DFT results

Formula, Space group, System, measured, Functional, Remark, Result
orthorhombic ordered Ba₀.₅Ca₀.₅H₂, "Pmn2₁, orthorhombic", -, -, PBEsol, -, conduction-band effective mass 1.16 mₑ
rhombohedral Mn₂Ba₃Se₈, "R3̄m, rhombohedral", -, -, PBE, -, DOS within ~0.4 eV of EF 0.414 states/eV per atom; spin polarization ratio near the Fermi energy 82.84 %; maximum local spin moment 2.264 Bohr magnetons
NiAs-type titanium monosulfide, -, uniaxial strain ε = -1% along [0001], -, optB88-vdW, -, DOS within ~0.2 eV of EF 0.667 states/eV per atom; average Fermi velocity 2.670 10⁵ m/s
Ga3AlO6, R32, R32 order with 50% unlike pairs, -, LDA, doubtful: it includes the strain energy of another functional's geometry, formation energy per atom -2.52 eV/atom
rhombohedral CuAlTe₂ (copper aluminum ditelluride), "R3̄m, rhombohedral", -, "CuAlTe2 (chalcopyrite, I-42d): density 5.47 g/cm³ (298 K)", PBE, -, ρ_calc 6.311 g/cm³; average nearest-neighbor distance 2.825 Å; a-axis length 4.013 Å; length of lattice vector c 19.57 Å; average Cu-site bond length (6 nearest neighbors) 2.817 Å
tetragonal ScP₂S₄Cl, "P4/mmm, tetragonal", -, -, r2SCAN, -, DOS within ~0.2 eV of EF 0.259 states/eV per atom
cubic Ga₄FeCoO₈, "F4̄3m, cubic", pressurized to 9 GPa, -, LDA, -, net spin moment 0.50 μB per atom
cubic ordered CsI₀.₅Br₀.₅, "Fm3̄m, cubic", -, -, PBEsol, -, bulk modulus B0 14 GPa
full-Heusler Ru₂AlTi, -, -, -, PBEsol, -, lowest optical phonon frequency at Γ (imaginary shown as negative) 191.8 cm-1
forsterite (magnesium orthosilicate), -, uniaxial strain ε = -1.5% along [100], -, PET-OMat-S (machine-learned potential), -, total energy per atom referenced to zero strain 1.216 meV per atom; uniaxial stress (tension positive) -2.410 GPa
trigonal ordered MoS₁.₅Te₀.₅, "P3m1, trigonal", under biaxial strain of -4.5% in the (0001) plane, -, PET-OMat-S+D3(BJ) (machine-learned potential), -, mean atomic volume 17.6 Å³/atom
monoclinic YAlO₃ (yttrium orthoaluminate), "Cc, monoclinic", -, -, PBE, doubtful, reciprocal of the direction-averaged inverse hole effective mass 2.571 mₑ
trigonal MoWTaN₃, "P3m1, trigonal", -, -, PBE, -, DOS within ~0.2 eV of EF 0.500 states/eV per atom
trigonal Al₂GaYN₄, "P3m1, trigonal", uniaxial strain ε = -3% along [0001], -, PBE, -, a-axis length 3.323 Å; length of lattice vector c 10.48 Å; ρ_calc 4.451 g/cm³; average nearest-neighbor distance 1.941 Å; minimum first-shell distance around Y 2.118 Å; maximum first-shell Y–neighbour separation r_max 2.315 Å
rhombohedral ordered AlP₀.₅As₀.₅, "R3m, rhombohedral", -, -, PBE, -, conduction-band effective mass 0.33 mₑ
hexagonal Sn₃CuIn₂, "P6₃/mmc, hexagonal", -, -, r2SCAN, -, formation energy per atom 0.08 eV/atom